Calculated properties

HSE03 predicts that SnTa (001) [P2_13] (5.4 Å film) (remark: doubtful) has a work function of 3.97 eV.
PBEsol predicts that ordered Ta2.5Nb1.5Si3 [Amm2] has a formation energy per atom of -0.40 eV per atom.
HSE06 predicts that C40 NbGe2 (0001) (11.3 Å film) has a work function of 4.36 eV.
HISS gives AlGa2N2P [P3m1] a near-Fermi-level density of states (DOS, window half-width ≈ 0.4 eV) of 0.026 states/eV per atom.
LDA predicts that neutral V(Sn) in SnZr4PN2 [P-6m2] (32-atom cell) has a near-Fermi-level density of states (DOS, window half-width ≈ 0.4 eV) of 0.415 states/eV per atom.
HSE06 predicts that AuCo2Hf2 [P4/mbm] (remark: doubtful: it includes the strain energy of another functional's geometry) has a formation energy per atom of -0.20 eV per atom.
r²SCAN gives Al3CuAu2Hf3 [P-62m] a near-Fermi-level density of states (DOS, window half-width ≈ 0.2 eV) of 0.325 states/eV per atom.
HISS gives Bi4AuPd2 (10-11) [R-3m] (3.9 Å film) a work function of 4.40 eV.